Ca5FeO6 (space group C2/m) / r2SCAN+U / computed energy gap: 2.9 eV
GeSiTe3 (space group P-31m) / HSE06 hybrid DFT / computed energy gap: 0.0 eV
Rb2TlCaBr5 (space group P4/mmm) / HSE06 hybrid DFT / computed energy gap: 4.2 eV
CsRb2CaF5 (space group Immm) / HSE06 hybrid DFT / computed energy gap: 7.8 eV
Bi2(SO4)(TeO3)2 (space group C2/c) / GW (G0W0@r2SCAN) / computed energy gap: 5.5 eV
BiScTeO6 (space group P-31c) / GW (G0W0@r2SCAN) / computed energy gap: 4.0 eV
Ba2I3Br (space group C2/m) / r2SCAN+rVV10 / computed energy gap: 4.2 eV
K6O3Cl (space group P2_1/m) / HSE06 hybrid DFT / computed energy gap: 0.1 eV